crystal & symmetry & case & functional & remark & relative reduction in κph (300 K) [%] & defect-induced thermal resistivity at 300 K [m K/kW] \\
\hline
3C-SiC & #216 & phosphorus-for-carbon substitution, charge +1, no free-carrier scattering, 1e20 defects/cm³ & HSE06 (partly with r²SCAN force constants) + T-matrix and Boltzmann transport & the same calculation in r2SCAN missed its lab check on dopants that give free carriers; the defect's scattering is probably a little low; may not be converged in the phonon mesh & 38 & 1.1 \\